Compound  Space group  expt.  Method  Formation energy per atom [eV per atom]
Pd7Pt7Li2  Cm  -  PET-OMat-S (machine-learned potential)  -0.23
AuLiB2C2  P-3m1  -  GGA-PBEsol  0.09
MnLi3B2O6  P21/c  -  PBE+U  -2.54
anti-CdI2-type CTa2  -  formation enthalpy = -197.5 kJ/mol, or -0.6823 eV/atom (298 K)  GGA-PBEsol  -0.65